Simulation summary

Compound; Space group; Theory; Result
AuPd3Ni2; P4/mmm; DFT (r2SCAN); E_form -0.01 eV per atom
GaAu2Pd3; Cmmm; DFT (r2SCAN); "interband part of Im ε(ω) at a photon energy of 3 eV 9.1; interband part of Im ε(ω) at a photon energy of 5 eV 5.8"